Crystal & Symmetry & Method & Calculated E$_g$^dir − E$_g$ (mBJ) [eV] \\
\hline
MgLi$_6$Te$_4$ & P4$_2$/nmc, tetragonal & mBJ & 0.00 \\
Pb2CdS3 & P3m1 & mBJ & 0.19 \\